DFT results

rev-vdW-DF2 run on CuAl₅(110) surface (Pmmm), t_film = 11.2 Å (remark: doubtful: it includes the strain energy of another functional's geometry) finished: surface energy γ = 0.93 J m⁻²
hybrid DFT (HSE06) run on CuHg2InSe4 (Cm), (010) surface, 8.4 Å film finished: electron affinity χ = 4.23 eV